DFT results

Formula & Space group & Functional & Magnesium phonon band centre [cm⁻¹] & Antimony phonon band centre [cm⁻¹] & Fluorine phonon band centre [cm⁻¹] \\
\hline
MgSb2F12 & C2 & r2SCAN+rVV10 & 326 & 244 & 334 \\